Calculated properties

Ba2CaWO6 [I4/m], N on O's site, site 4e at 0 0 0.27 | r2SCAN with HSE06 band edges (remark: further charges may be stable) | zero-phonon line energy E_ZPL for capture of an electron by the defect with charge 0 2.54 eV | lattice relaxation energy for electron capture by the 0 charge state 1.50 eV | average vibrational quantum for electron capture by a centre of charge 0 48 meV | lower bound on the electron–phonon coupling strength (Huang–Rhys S) for electron capture at defect charge 0 31.2 | classical electron capture barrier ΔE_b (initial charge 0) 0.18 eV | PL band maximum ħω_max for radiative capture of a CBM electron in charge state 0 1.04 eV
CdZnSi2P4 [I-4], O on P's site, in the growth that favours it most | r2SCAN with HSE06 band edges | formation energy with the Fermi level at midgap 2.04 eV
CuInZrSe3 [Cmcm], Zr on Cu's site | r2SCAN with HSE06 band edges (remark: further charges may be stable) | (+3/+2) CTL above the VBM 0.55 eV | (+3/+2) CTL below the CBM 0.24 eV | (+2/+1) CTL above the VBM 0.68 eV | (+2/+1) CTL below the CBM 0.11 eV | (+1/0) CTL above the VBM 0.79 eV | (+1/0) CTL below the CBM 0.00 eV
BaIn2Se4 [Fddd], Sn on In's site, site 32h at 0.12 0.26 0.75 | r2SCAN+rVV10 with HSE06 band edges | zero-phonon line (ZPL) for hole capture at q = 0 1.86 eV | structural relaxation energy after a defect of charge 0 captures a hole 0.57 eV | ⟨ħω⟩ (h⁺ capture, initial q = 0) 18 meV | lower-bound Huang-Rhys factor for capture of a hole by the defect with charge 0 32.1 | classical barrier ΔE_b for non-radiative hole capture in the 0 charge state 0.73 eV | emission peak energy for radiative hole capture in charge state 0 1.29 eV